DFT results

Ga5AlP3As3 (Pm)
functional: r²SCAN
unit cell dimension a: 6.811 Å
unit-cell edge length b: 3.933 Å
unit-cell parameter c: 9.631 Å

S1 Sb4 Se5, neutral selenium-site vacancy (V(Se)) (site 2 of 3) in a sheet, 20-site supercell
functional: HSE06
electron affinity χ: 4.46 eV

Pt1 Si2 Ti1(010) slab (No. 26), 13.3 Å thick layer
functional: PBE
computed energy band gap: 0.00 eV

Ga1 Sb1 (No. 160), silicon dopant on a gallium site (Si(Ga)), doped at 1 in 16, biaxially strained by -1.5% in the (111) plane
functional: LDA
remark: doubtful: it includes the strain energy of another functional's geometry
substitution energy: 1.32 eV

Ge1 Si3 Ti4 (No. 10)
functional: RPBE
electronic DOS in a window of about ±0.4 eV centered on the Fermi energy: 0.649 states/eV per atom

low quartz (SiO₂), neutral oxygen self-interstitial (Oᵢ), 27-site supercell
functional: HSE06@PBE
computed largest energy gap near the Fermi level: 7.125 eV
computed energy gap between occupied and unoccupied states: 7.125 eV
experiment: undoped SiO2 (quartz, P3121): band gap 9.0 eV (approximate)

Hg2 I1 Na1 S1 (No. 123)
functional: r²SCAN
B0: 26 GPa

GeSiO4 (P2/c), (001) surface, 4.7 Å film
functional: vdW-DF-C09
computed energy band gap: 3.46 eV

Cd2STe (R3m), neutral Te-on-S antisite, 28-atom cell
functional: PBEsol
mean outward relaxation of the nearest neighbours around the defect: 0.218 Å
maximum host-atom displacement: 0.242 Å

hexagonal NiSe(101̄0) slab, 15.8 Å thick layer
functional: PBEsol
electronic DOS in a window of about ±0.2 eV centered on the Fermi energy: 0.668 states/eV per atom

3R-WS₂ (No. 160), 2D form, 1L
functional: LDA
electron affinity χ: 3.84 eV

S1 Se1 Sn1 (No. 156), neutral selenium-site vacancy (V(Se)) (site 1 of 4), 36-site supercell
functional: PBE+D3(BJ)
mean outward relaxation of the nearest neighbours around the defect: 0.056 Å
maximum host-atom displacement: 0.584 Å

SnSi5 (I-4m2), neutral Sn vacancy, 30-atom cell, Si-rich
functional: PBEsol
formation enthalpy: 2.25 eV

hexagonal antiperovskite NaBa₃N, carbon dopant on a nitrogen site (C(N)), 1 in every 6 substituted
functional: PBEsol
substitution energy: 2.83 eV

Hf1 N2 O1 Ti2 (No. 107)
functional: SevenNet-0 (machine-learned potential)
remark: without LO-TO splitting
top zone-centre optical mode: 572 cm⁻¹

WMoSe4, sheet
functional: GFN1-xTB (tight binding)
average in-plane Young's modulus Y2D: 90.13 N/m